Computed values

r²SCAN run on orthorhombic V₄C₃O (Cmmm) finished: energy of formation = -1.0 eV/atom
GGA-PBEsol run on tetragonal Zr₂NiSi₂ (P4/mbm) (remark: without LO-TO splitting) finished: top optical phonon = 435 cm-1
GGA-PBEsol run on monoclinic AgAl₂Te₃I (Cm) finished: mean electron mass = 0.19 m_e
r2SCAN+D3(BJ) run on PtS2 (R-3m), -3.6% biaxial strain in the (0001) plane, other dimensions held finished: energy relative to the unstrained cell = 42.64 meV/atom, mean in-plane stress, positive in tension = -10.45 GPa
HSE run on Nb2V3Fe (R-3m), +3% biaxial strain in the (0001) plane, other dimensions held (remark: without LO-TO splitting) finished: top optical phonon = 387 cm-1
PET-OMat-S (machine-learned potential) run on orthorhombic YSc₂AlN₄ (Cmmm) finished: volume = 12 Å³/atom
r²SCAN run on tetragonal PtCuZn (I4mm) finished: energy of formation = -0.3 eV/atom
r²SCAN run on In5AlP6 (P3m1) finished: computed smallest direct gap = 1.362 eV
EAM (force field) run on orthorhombic Ta₄Pd (Fmmm) (remark: doubtful: it relaxed to a cell whose proportions differ from the given one's by over 8%) finished: shear modulus (Hill average) = 55.37 GPa, Young's modulus (Hill average) = 150.6 GPa, Poisson's ratio (Hill average) = 0.360, longitudinal speed of sound in a polycrystal = 4.031 km/s, transverse speed of sound in a polycrystal = 1.886 km/s, elastic Debye temperature = 242.5 K
PET-MAD-S 1.6 (machine-learned potential) run on tetragonal BeZn₄S₅ (I-4m2) finished: volume = 18 Å³/atom
optPBE-vdW run on orthorhombic MgCd₃SeTe₃ (Pmm2) finished: lowest optical phonon at the zone centre (negative if imaginary) = 29.87 cm⁻¹
LDA run on orthorhombic ZnSiPSb (I2₁2₁2₁) finished: volume = 22 Å³/atom